r2SCAN+rVV10 on rescaled r2SCAN geometries gives one B atom captured by the Ti monovacancy in Ti₅Si₃ (P6₃/mcm) (most stable of the inequivalent Ti sites, B surrounded by 1 Si + 8 Ti, one Si moved off its site to an Ti site) (remark: not checked against measurements; a site further from the vacancy may bind it more) an interstitial B–vacancy binding energy without zero-point correction (positive = attractive) of -1.04 eV and a zero-point-corrected vacancy binding energy E_bind of interstitial B (ZPE from r2SCAN, positive when binding is favorable) of -1.01 eV. PBEsol on rescaled r2SCAN geometries predicts that one B atom captured by the N monovacancy in MoN (Pnma) (B at a site neighboring 6 Mo) (remark: not checked against measurements) has an interstitial B–vacancy binding energy without zero-point correction (positive = attractive) of 4.41 eV and a zero-point-corrected vacancy binding energy E_bind of interstitial B (ZPE from r2SCAN, positive when binding is favorable) of 4.40 eV. RPBE on rescaled r2SCAN geometries predicts that B trapped at a vacancy of W in WC (P-6m2) (B next to 2 C) (remark: not checked against measurements) has an interstitial B–vacancy binding energy without zero-point correction (positive = attractive) of 1.74 eV and a zero-point-corrected vacancy binding energy E_bind of interstitial B (ZPE from r2SCAN, positive when binding is favorable) of 1.76 eV.